Computed values

GdHICl [P-3m1] was studied in r2SCAN+rVV10 shifted to the HSE06 gap, where its threshold energy for direct absorption of 1 per micrometer equals 4.33 eV, its calculated absorption onset relative to the band gap equals 0.04 eV, its threshold energy for direct absorption of 10 per micrometer equals 4.93 eV, its α$_{direct}$ at λ = 589 nm equals 0.00 per μm and its ideal solar cell efficiency η (thickness L = 0.5 μm, direct absorption) equals 0.0 %. Within r2SCAN shifted to the HSE06 gap, PbHgCdF$_{6}$ [No. 163] is found to have a threshold energy for direct absorption of 1 per micrometer of 4.42 eV, a calculated absorption onset relative to the band gap of 0.55 eV, a threshold energy for direct absorption of 10 per micrometer of 4.55 eV, an α$_{direct}$ at λ = 589 nm of 0.00 per μm and an ideal solar cell efficiency η (thickness L = 0.5 μm, direct absorption) of 0.0 %. TlU2O6 [Imma] was studied in r2SCAN+U shifted to the HSE06 gap, where its threshold energy for direct absorption of 1 per micrometer equals 2.91 eV, its calculated absorption onset relative to the band gap equals 0.03 eV, its threshold energy for direct absorption of 10 per micrometer equals 4.40 eV, its α$_{direct}$ at λ = 589 nm equals 0.00 per μm and its ideal solar cell efficiency η (thickness L = 0.5 μm, direct absorption) equals 1.9 %. Within r2SCAN shifted to the HSE06 gap, Y2HgO4 [C2/m] is found to have a threshold energy for direct absorption of 1 per micrometer of 3.95 eV, a calculated absorption onset relative to the band gap of 0.24 eV, a threshold energy for direct absorption of 10 per micrometer of 4.56 eV, an α$_{direct}$ at λ = 589 nm of 0.00 per μm and an ideal solar cell efficiency η (thickness L = 0.5 μm, direct absorption) of 0.1 %.